First-principles data

According to PBEsol, Au<sub>3</sub>GeSb (space group P-1) (remark: without LO-TO splitting) has a highest optical phonon frequency at Γ of 190 cm⁻¹.
According to PBEsol, Vac<sub>Al</sub>[0] (next to 4 P) in In<sub>5</sub>Al<sub>2</sub>N<sub>2</sub>P<sub>5</sub> (space group Imm2) (supercell of 28 atoms) (remark: doubtful) has a M<sub>tot</sub> per cell of 0.225 μB and a maximum spin magnetic moment on a single atom of 0.023 μB.
At the rev-vdW-DF2 level, Ga<sub>Hg</sub> in Ba<sub>2</sub>Hg (space group I4/mmm) (site fraction 1/9) shows an electronic density of states near the Fermi level (within about 0.4 eV) of 0.916 states/eV per atom.
At the r2SCAN level, the (110) surface of RuFeIr4 (space group Pmmm) (8.7 Å film) shows a work function of 5.36 eV.
At the HSE06 level, Vac<sub>Au</sub>[0] in Fr<sub>4</sub>AuBr<sub>3</sub> (space group Cmmm) (32-atom cell, chemical potentials of the pure elements) shows a formation energy of 0.69 eV.
According to PBEsol, a (110) slab of Zr<sub>4</sub>NbPd<sub>3</sub> (~7 Å thick) has an electronic density of states near the Fermi level (within about 0.2 eV) of 1.335 states/eV per atom.
At the PET-OMAD-S (machine-learned potential) level, Ca<sub>6</sub>AuAg (space group I4/mmm) shows a cell volume per atom of 31.7 Å^3/atom.
At the r²SCAN+rVV10 level, Pd substituting for Al in Mn2CoAl (space group F-43m) (1 in 8) (remark: doubtful: the moment doesn't fit the electron count, so bands are partly filled on this k-mesh) shows a M<sub>tot</sub> per cell of 61.59 μB and a maximum spin magnetic moment on a single atom of 3.538 μB.
According to HSE06, V<sub>18</sub>CuNi<sub>2</sub>P<sub>3</sub> (space group P3) has a computed VBM–CBM gap of 0.00 eV.
According to HISS, the (100) face of Pt<sub>5</sub>Zn<sub>2</sub>Al (space group Pbam) (thickness t = 13.5 Å) has an electronic density of states near the Fermi level (within about 0.2 eV) of 0.293 states/eV per atom.
At the PET-OMAD-S (machine-learned potential) level, InGa<sub>3</sub>Al<sub>4</sub>Sb<sub>8</sub> (space group C2) shows a G<sub>VRH</sub> of 27.25 GPa, a VRH Young's modulus of 69.02 GPa, an ω<sub>max</sub>(Γ) of the simulation cell of 321.4 cm⁻¹, a Poisson's ratio (Hill) of 0.267, an empirically estimated Vickers hardness of 4.114 GPa and a longitudinal acoustic velocity (polycrystalline average) of 4.165 km s⁻¹.
At the PBEsol+DMFT level, VMnGaC (space group P-3m1) shows a largest paramagnetic-state d-shell local moment at long times of 1.586 μB and a max. instantaneous d moment of 2.393 μB.
According to HSE06, the (110) face of WIr<sub>5</sub>Al<sub>4</sub> (space group P4/mmm) (thickness t = 4.1 Å) has a work function of 4.95 eV.
According to r2SCAN, Cs<sub>2</sub>AgNbS<sub>4</sub> (space group Fddd) has a directionally averaged hole effective mass (harmonic mean) of 1.724 m0.
According to r²SCAN+rVV10, Co6Ni4ZnSi19 (space group C2) has an electronic density of states near the Fermi level (within about 0.4 eV) of 0.260 states/eV per atom.
At the r2SCAN level, Ni substituting for Co (site 2 of 2) in LaYCo4 (space group Pmmm) (1 in 16) shows an electronic density of states near the Fermi level (within about 0.4 eV) of 0.645 states/eV per atom, a DOS spin polarization near E<sub>F</sub> of -21.30 %, a M<sub>tot</sub> per cell of 18.32 μB and a maximum spin magnetic moment on a single atom of 1.642 μB.
According to HSE06, MgZn<sub>5</sub>S<sub>5</sub>Se (space group P3m1) has a computed max. energy gap near E<sub>F</sub> of 2.796 eV and a computed energy separation between the highest filled and lowest empty states of 2.796 eV.
According to PBEsol, the (110) face of CsCl-type BeCu (thickness t = 20.7 Å) has an E<sub>surf</sub> of 2.09 J/m2.
At the vdW-DF2 level, PrZn<sub>3</sub>P<sub>3</sub> (space group P6<sub>3</sub>/mmc) shows an electronic density of states near the Fermi level (within about 0.4 eV) of 0.669 states/eV per atom, a DOS spin polarization near E<sub>F</sub> of 93.32 % and a maximum spin magnetic moment on a single atom of 1.932 μB.
According to PBEsol, Vac<sub>Zn</sub>[0] (site 1 of 2) in Cd<sub>2</sub>ZnTe<sub>3</sub> (space group Pm) (24-atom cell, chemical potentials of the pure elements) has a formation energy of 2.23 eV.
According to r2SCAN, Ti3NbZn8 (space group P3m1) has a lattice parameter a of 5.032 Å and a c lattice constant of 8.072 Å.
At the r2SCAN level, a (001) slab of FeCoNi (thickness: approx. 11 Å, indexing: ordered cell, substitution: Al for outermost Fe) shows a DOS spin polarization near E<sub>F</sub> of -66.85 % and a maximum spin magnetic moment on a single atom of 2.815 μB.
At the r2SCAN level, the (11-20) face of HgZn<sub>2</sub>S<sub>3</sub> (space group P3m1) (thickness t = 5.8 Å) shows a computed lowest direct band-gap energy E<sub>dir</sub> of 2.130 eV.
At the PBEsol level, Vac<sub>Y</sub>[0] (site 2 of 2) in Y<sub>3</sub>Sc<sub>4</sub>N<sub>7</sub> (space group R-3m) (supercell of 42 atoms) (remark: doubtful: it relaxed to a cell whose proportions differ from the given one's by over 8%) shows a M<sub>tot</sub> per cell of 1.875 μB and a maximum spin magnetic moment on a single atom of 0.237 μB.
According to PBEsol, MgLaPt<sub>4</sub>Al<sub>2</sub> (space group R-3m) has a bulk modulus K of 133 GPa.
At the rVV10 level, Ti<sub>3</sub>VTe<sub>8</sub> (space group R-3m) shows a magnetic moment of 0.11 Bohr magnetons per atom.
At the SCAN+rVV10 level, Vac<sub>Ca</sub>[0] in Ca<sub>2</sub>AuGa (space group P4/mmm) (supercell of 32 atoms) shows an electronic density of states near the Fermi level (within about 0.4 eV) of 0.525 states/eV per atom.
At the BLYP level, Fe<sub>2</sub>Ni (space group Pnma) (remark: doubtful: it includes the strain energy of another functional's geometry) shows an E<sub>form</sub> of 0.00 eV atom⁻¹.
At the SOGGA11 level, Re<sub>Nb</sub> in D022 NbPd<sub>3</sub> (space group I4/mmm) (site fraction 1/9) shows a substitutional energy of 2.21 eV.
According to r²SCAN+rVV10, an atomically thin sheet of WO<sub>2</sub>Cl<sub>2</sub> (tungsten dioxydichloride) (space group Cc) (3-layer stack) has a m<sub>e</sub>* of 0.51 m0.
At the SevenNet-l3i5 (machine-learned potential) level, YNi<sub>4</sub>Ga<sub>2</sub>Al (space group R-3m) shows a G<sub>VRH</sub> of 33.71 GPa, a VRH Young's modulus of 92.92 GPa, an elastic modulus C<sub>11</sub> of 197.6 GPa, an elastic modulus C<sub>12</sub> of 120.3 GPa, an elastic modulus C<sub>13</sub> of 96.15 GPa and an elastic modulus C<sub>33</sub> of 148.4 GPa.
According to HSE06, the (11-20) face of RuNi<sub>2</sub>Cu (space group P-6m2) (thickness t = 7.7 Å) has a work function of 4.58 eV.